Calculated properties

## amorphous Al2O3 surface with OH at an areal density of 7.2 nm⁻², surface Al atom (bonded to 4 O, and to C of the adsorbate; 1.6 Å below the adsorbate-free surface's top heavy atom) beside intact adsorbed MgCp2, surface concentration Γ = 0.90 nm⁻²
r2SCAN ΔSCF on r2SCAN+rVV10 geometries results
remark: its lab check passed, but had no case like this; one small patch, and a learned potential made the glass; the surface is metastable, as it has a lower form; partly dissociated, with a bond stretched by over 18%; a bond of the surface opens
ΔBE(Al 2p3/2) vs. the substrate peak: 0.12 eV
ΔBE_initial(Al 2p3/2) vs. substrate peak: 0.40 eV
final-state contribution to the Al 2p3/2 core-level shift relative to the substrate peak: -0.28 eV